Simulation summary

| Compound | Case | Method | Remark | Stable charge state at the VBM of amorphous InGaZnO4 [e] | Equilibrium charge state at EF = EC in a-InGaZnO4 [e] |
|---|---|---|---|---|---|
| O vacancy near the amorphous SiO2/amorphous InGaZnO4 interface | within a-InGaZnO4, 4.3 Å beyond interface 2, first shell of 4 Zn | HISS | one site in one model; shallow levels aren't counted; a nearby site is lower; a lower state of another sort isn't counted; includes a wider rearrangement of the stack; a lower structure may be missing | 2 | 0.00 |